Calculated properties

monoclinic In4TeSeS2 (Pm)
functional: PBE+D3(BJ)
remark: doubtful: it includes the strain energy of another functional's geometry
heat of formation: -0.5 eV per atom

hexagonal MoVS4 (P-6m2)
functional: PBE+D3(BJ)
heat of formation: -1.0 eV per atom